Computed values

## GaF3(01-12) at its sixfold site, reaction Ga* + 3 F* + HCOOH(g) → Ga vacancy + GaF2(HCOO)(g) + HF(g) at a top Ga atom (originally bonded to 6 F), 2.01 nm² cell
HSE06-D3(BJ)//r2SCAN+rVV10 results
remark: r2SCAN+rVV10 missed its lab check on which materials etch
overall reaction energy per removed atom: 3.67 eV

## LaCl$_{3}$(s) (P63/m), etch reaction LaCl3(s) + CF3COOH(g) → LaCl2(CF3COO)(g) + HCl(g)
r2SCAN+rVV10 results
overall reaction energy per removed atom: 3.24 eV

## MgF$_{2}$ (110) surface, reaction Mg* + 2 F* + CH3COOH(g) → Mg vacancy + MgF(CH3COO)(g) + HF(g) at a top Mg atom (originally bonded to 5 F), 1.58 nm^2 surface supercell
HSE06-D3(BJ)//r2SCAN+rVV10 results
remark: r2SCAN+rVV10 missed its lab check on which materials etch
overall reaction energy per removed atom: 5.45 eV

## non-crystalline HfOF$_{2}$, reaction Hf* + 4 F* + 2 HCOOH(g) → Hf vacancy + HfF2(HCOO)2(g) + 2 HF(g) at a top Hf atom (originally bonded to 6 F), 1.39 nm^2 surface supercell
RPBE//r2SCAN+rVV10 results
remark: r2SCAN+rVV10 missed its lab check on which materials etch; one site of one small amorphous model
overall reaction energy per removed atom: 1.55 eV

## beta-PbF$_{2}$ (111), reaction Pb* + 2 F* + 2 CH4(g) → Pb vacancy + Pb(CH3)2(g) + 2 HF(g) at a top Pb atom (originally bonded to 7 F), 1.35 nm^2 surface supercell
HSE06-D3(BJ)//r2SCAN+rVV10 results
remark: r2SCAN+rVV10 missed its lab check on which materials etch; may include a rearrangement of the surface; the vacancy's form may be peculiar to r2SCAN+rVV10
overall reaction energy per removed atom: 6.00 eV

## α-AlF$_{3}$ (01$\bar{1}$2) surface with one additional AlF$_{3}$ unit on it, reaction Al* + 3 F* + 3 H2O(g) → Al(OH)3(g) + 3 HF(g) at the added Al atom (originally bonded to 5 F), 1.92 nm^2 surface supercell
HSE06-D3(BJ)//r2SCAN+rVV10 results
remark: r2SCAN+rVV10 missed its lab check on which materials etch
overall reaction energy per removed atom: 4.57 eV

## SnF$_{4}$ (001) surface, reaction Sn* + 4 F* + 2 PEt3(g) → Sn vacancy + SnF4(PEt3)2(g) at a top Sn atom (originally bonded to 6 F), 1.65 nm^2 surface supercell
r2SCAN+rVV10 results
remark: not checked against measurements
overall reaction energy per removed atom: 1.50 eV

## HfF$_{4}$(s) (C2/c), etch reaction HfF4(s) + 2 H2O(g) → HfF2(OH)2(g) + 2 HF(g)
RPBE//r2SCAN+rVV10 results
remark: only r2SCAN+rVV10 has a lab check's verdict
overall reaction energy per removed atom: 1.60 eV

## MnCl$_{2}$ (10$\bar{1}$4) surface, reaction Mn* + 2 Cl* + Hacnac(g) → Mn vacancy + MnCl(acnac)(g) + HCl(g) (acnac = 4-iminopent-2-en-2-olate) at a top Mn atom (originally bonded to 5 Cl), 1.58 nm^2 surface supercell
ωB97M-V//r2SCAN+rVV10 results
remark: r2SCAN+rVV10 missed its lab check on which materials etch
overall reaction energy per removed atom: 2.98 eV

## unpassivated CaO(100) surface, reaction Ca* + 2 Hhfac(g) → Ca vacancy holding 2 H + Ca(hfac)2(g) at a top Ca atom (originally bonded to 5 O), 1.37 nm^2 surface supercell
ωB97M-V//r2SCAN+rVV10 results
remark: r2SCAN+rVV10 missed its lab check on which materials etch
overall reaction energy per removed atom: -1.03 eV

## CuCl$_{2}$(s) (C2/m), etch reaction CuCl2(s) + 2 Hacnac(g) → Cu(acnac)2(g) + 2 HCl(g) (acnac = 4-iminopent-2-en-2-olate)
RPBE//r2SCAN+rVV10 results
remark: only r2SCAN+rVV10 has a lab check's verdict
overall reaction energy per removed atom: 0.69 eV

## surface-fluorinated rutile-type SnO$_{2}$(110) with an areal F density of 9.3 nm⁻², reaction Sn* + 4 F* + HBr(g) → Sn vacancy + SnF3Br(g) + HF(g) at a top Sn atom (originally bonded to 5 O and 1 F), 1.29 nm^2 surface supercell
ωB97M-V//r2SCAN+rVV10 results
remark: r2SCAN+rVV10 missed its lab check on which materials etch; sensitive to the slab's thickness
overall reaction energy per removed atom: 5.35 eV

## Al$_{2}$O$_{3}$(s) (R-3c), etch reaction 1/2 Al2O3(s) + 3 HCl(g) + CH3CN(g) → AlCl3(CH3CN)(g) + 1.5 H2O(g)
r2SCAN+rVV10 results
overall reaction energy per removed atom: 0.22 eV

## fluorinated anatase TiO$_{2}$ (101) slab with 10.3 F atoms per square nanometre, reaction Ti* + 4 F* + 3 Ga(NMe2)3(g) → Ti vacancy + TiF(NMe2)3(g) + 3 GaF(NMe2)2(g) at a top Ti atom (originally bonded to 4 O and 2 F), 1.16 nm^2 surface supercell
rev-vdW-DF2//r2SCAN+rVV10 results
remark: r2SCAN+rVV10 missed its lab check on which materials etch
overall reaction energy per removed atom: 3.50 eV

## ZnF$_{2}$ (110) surface, reaction Zn* + 2 F* + 2 iPrOH(g) → Zn vacancy + Zn(OiPr)2(g) + 2 HF(g) at a top Zn atom (originally bonded to 5 F), 1.65 nm^2 surface supercell
HSE06-D3(BJ)//r2SCAN+rVV10 results
remark: r2SCAN+rVV10 missed its lab check on which materials etch
overall reaction energy per removed atom: 4.21 eV

## HfF$_{4}$(100) with an extra HfF$_{4}$ formula unit, reaction Hf* + 4 F* + CH3OH(g) → HfF3(OCH3)(g) + HF(g) at the added Hf atom (originally bonded to 6 F), 1.52 nm^2 surface supercell
HSE06-D3(BJ)//r2SCAN+rVV10 results
remark: r2SCAN+rVV10 missed its lab check on which materials etch
overall reaction energy per removed atom: 2.01 eV

## bulk MgCl2 (R-3m), etch reaction MgCl2(s) + 2 Hdmae(g) → Mg(dmae)2(g) + 2 HCl(g) (dmae = 2-dimethylaminoethoxide)
HSE06-D3(BJ)//r2SCAN+rVV10 results
remark: only r2SCAN+rVV10 has a lab check's verdict
overall reaction energy per removed atom: 3.13 eV

## unpassivated Cu$_{2}$O(111) surface, reaction Cu* + HCl(g) + CO(g) → Cu vacancy holding 1 H + CuCl(CO)(g) at a top Cu atom (originally bonded to 1 O), 1.24 nm^2 surface supercell
rev-vdW-DF2//r2SCAN+rVV10 results
remark: not checked against measurements; its electronic state is in doubt
overall reaction energy per removed atom: -0.76 eV

## NiF$_{2}$ (110) surface, reaction Ni* + 2 F* + Zn(C2H5)2(g) → Ni vacancy + NiF(C2H5)(g) + ZnF(C2H5)(g) at a top Ni atom (originally bonded to 5 F), 1.20 nm^2 surface supercell
RPBE//r2SCAN+rVV10 results
remark: r2SCAN+rVV10 missed its lab check on which materials etch; another spin state is close in energy
overall reaction energy per removed atom: 2.30 eV

## NiO(s) (Fm-3m), etch reaction NiO(s) + 2 Htfac(g) → Ni(tfac)2(g) + H2O(g) (tfac = trifluoroacetylacetonate)
ωB97M-V//r2SCAN+rVV10 results
remark: only r2SCAN+rVV10 has a lab check's verdict; another spin state is close in energy
overall reaction energy per removed atom: 0.53 eV

## ZrO$_{2}$($\bar{1}$11) (monoclinic, fluorinated surface, 18.0 F/nm²), reaction Zr* + 4 F* + HI(g) → Zr vacancy + ZrF3I(g) + HF(g) at a top Zr atom (originally bonded to 6 F; already out on the surface, 6.4 Å from its lattice site), rebuilt surface structure, A$_{cell}$ = 1.33 nm²
r2SCAN+rVV10 results
remark: this method missed its lab check on which materials etch; the surface has many rebuilt forms, and lower ones may exist; the surface is metastable, as it has a lower form
overall reaction energy per removed atom: 2.83 eV

## BaF$_{2}$(s) (Fm-3m), etch reaction BaF2(s) + CH3OH(g) → BaF(OCH3)(g) + HF(g)
HSE06-D3(BJ)//r2SCAN+rVV10 results
remark: only r2SCAN+rVV10 has a lab check's verdict
overall reaction energy per removed atom: 4.74 eV

## δ-ZnCl$_{2}$(100) surface, reaction Zn* + 2 Cl* + 2 H(Me2amd)(g) → Zn vacancy + Zn(Me2amd)2(g) + 2 HCl(g) (Me2amd = N,N'-dimethylacetamidinate) at a top Zn atom (originally bonded to 4 Cl), 1.82 nm^2 surface supercell
HSE06-D3(BJ)//r2SCAN+rVV10 results
remark: r2SCAN+rVV10 missed its lab check on which materials etch
overall reaction energy per removed atom: 3.93 eV

## CaF$_{2}$ (111) surface, reaction Ca* + 2 F* + 2 PMe3(g) → Ca vacancy + CaF2(PMe3)2(g) at a top Ca atom (originally bonded to 7 F), 1.52 nm^2 surface supercell
RPBE//r2SCAN+rVV10 results
remark: not checked against measurements
overall reaction energy per removed atom: 3.64 eV